Simulation summary

| compound | symmetry | case | theory | work function φ [eV] |
|---|---|---|---|---|
| La2Ni3(0001) | R-3m, No. 166 | - | DFT (r2SCAN) | 2.63 |
| CsSc2S3(0001) | P-3m1, No. 164 | - | r2SCAN+rVV10 | 2.08 |
| BaLaZr3Os2SnS(001) | P4/nmm, No. 129 | - | DFT (r2SCAN) | 1.36 |
| MgMo6Se8(010) | P-1, No. 2 | - | DFT (r2SCAN) | 5.18 |
| Zr3As(001) | P4_2/n, No. 86 | - | DFT (r2SCAN) | 3.77 |
| Ru2Al2Si(001) | I4/mmm, No. 139 | - | DFT (r2SCAN) | 2.90 |
| MoSi2-type Au2Al | I4/mmm | (211) surface | DFT (r2SCAN) | 4.65 |
| LaIr2Ge2(105) | I4/mmm, No. 139 | - | DFT (r2SCAN) | 3.64 |
| BaNiP(10-12) | P6_3/mmc, No. 194 | spin-paired calculation | DFT (r2SCAN) | 2.81 |
| La2Pb5Sn3(115) | P4/mmm, No. 123 | - | DFT (r2SCAN) | 3.60 |
| CrSi2-type niobium digermanide(0001) | - | - | r2SCAN+rVV10 | 4.34 |
| Zn3SbTe2(100) | Cmc2_1, No. 36 | - | DFT (r2SCAN) | 5.44 |
| Ti16N17 | I4/m | (001) surface | r2SCAN+rVV10 | 2.96 |
| Ni6B5(001) | C2/c, No. 15 | spin-paired calculation | DFT (r2SCAN) | 5.44 |
| CoAlGe | Pnma | (212) surface, no spin | DFT (r2SCAN) | 4.57 |
| La3CAs(101) | Pnma, No. 62 | - | DFT (r2SCAN) | 2.77 |